First-principles data

Formula & Space group & Case & Method & Remark & Result \\
\hline
Ba2BiScO6 & No. 225 & - & r2SCANh, of the electrons alone, at long wavelengths & - & Δn 0.000; refractive index n 2.088 \\
TlCuF6 & No. 148 & temperature: 300 & HSE06 & without scattering by spins & largest principal value of the lattice thermal conductivity tensor at 300 K (HSE06, phonon BTE) 5.38 W/(m·K); HSE06-BTE average κ_lat at 300 K with no isotope scattering 4.25 W/(m·K); phonon thermal conductivity along a at 300 K from the BTE with HSE06 force constants 3.69 W/(m·K); b-axis lattice thermal conductivity at 300 K (HSE06, phonon BTE) 3.69 W/(m·K); c-axis κl at T = 300 K obtained by solving the BTE at the HSE06 level 5.38 W/(m·K) \\
CaCuF4 & No. 140 & - & r2SCAN+U & - & mean free path at which the normalized cumulative κph reaches 0.5 at 300 K in r²SCAN+U BTE calculations 26.4 nm; Γ_4ph/Γ_total of heat-carrying phonons at 300 K (r2SCAN+U, BTE) 11.8 % \\
LiNd6O4(BO3)3F2 & No. 15 & - & HSE06 & 4f levels left out & calculated minimum direct band gap 6.04 eV; calculated electronic band gap Eg with SOC included 5.97 eV \\
L10 MnPt & - & - & r2SCAN, from the optical spectrum & - & conduction-electron plasma energy 2.63 eV \\
Rb2CuTaTe4 & No. 70 & - & r2SCAN & - & bulk modulus B0 15 GPa \\
CaCrO3 & No. 62 & - & PBEsol & - & magnetic moment per atom 0.00 μ_B/atom \\
ThGeSe & I4/mmm & (001) surface & r2SCAN & - & work function 4.43 eV \\
Sn4Te3S & No. 31 & - & the Bethe-Salpeter equation for an X-ray absorption spectrum (on r2SCAN's bands) & - & Bethe–Salpeter S 1s photoabsorption cross section at the lowest-energy peak 0.40 Mb \\
KSbB2O6 & Cc & gap: HSE06, wavelength: 589, thickness: 500 & r2SCAN with independent particles and HSE06's gap, at 589 nm & - & sub-direct-gap refractive index n(589 nm) 1.68; Δn at 589 nm (for hν < direct Eg) 0.085 \\
MgSb2Te4 & R-3m & - & r2SCAN with the gap of HSE06, with independent particles & - & highest principal refractive index n_max (λ → ∞) 4.45; E0 (Wemple-DiDomenico model) 2.3 eV \\
Zn5Se4S & Imm2 & - & Boltzmann equation in r2SCAN+rVV10 & - & relative coherence contribution to the lattice thermal conductivity at 300 K (BTE, r2SCAN) 1.55 %; κL anisotropy (max/min) at 300 K from the r²SCAN phonon BTE 1.17; r2SCAN BTE phonon thermal conductivity κph in the direction of poorest heat conduction at 300 K 13.59 W/(m·K); average relative linewidth ⟨Γ/ω⟩ at 300 K from the r2SCAN phonon Boltzmann equation 1.22 %; average lattice thermal conductivity at 300 K (r2SCAN+rVV10) 14.78 W/(m·K) \\
BiSc3S6 & No. 11 & - & HSE06 & - & ΔHf -1.65 eV per atom \\
AgSn2Se3 & No. 164 & - & r2SCAN+rVV10 & - & smallest eigenvalue of the plasma frequency tensor 4.15 eV; second-largest principal plasma energy ħω_p as a fraction of the largest 0.94; solar-weighted absorptance of a planar surface 51 %; visible light transmittance of a film 10 nm thick 28 %; LSPR quality factor −ε′/ε″ (λ = 633 nm) 0.00; reflectivity at 633 nm 53 % \\
Co2Ni & No. 62 & - & r2SCAN & - & ΔHf 0.00 eV per atom \\
Sr3Sc4O9 & R3 & (01-12) surface & r2SCAN & - & surface energy 1.09 J m-2 \\